compound & symmetry & system & method & remark & isotropic hyperfine parameter a for ²⁷Al [MHz] & b(²⁷Al) = (A_∥ − A_iso)/2 [MHz] \\
\hline
θ-Al2O3 & C2/m & vacancy of Al, charge 0, spin 3/2, on the Al site with 4 O at a mean 1.77 Å, about C2 symmetry, nucleus: Al with 6 O at 1.86 to 2.03 Å, 4.35 Å from the atom with the most spin, mean of 2 alike & HSE06 & the ground state is unsure; the isotropic part lacks core polarization & -3.62 & 0.29 \\